Calculated properties

r2SCAN meta-GGA run on TiSi in Pnma, No. 62, Zn incorporated on the Si sublattice, biaxial ε∥ = +2.4% on (100), 25% Zn finished: near-Fermi-level density of states (DOS, window half-width ≈ 0.4 eV) = 0.618 states/eV per atom
DFT-LDA run on hcp Mg in P63/mmc, Li substituting for Mg, 1 in 36 finished: near-Fermi-level density of states (DOS, window half-width ≈ 0.4 eV) = 0.389 states/eV per atom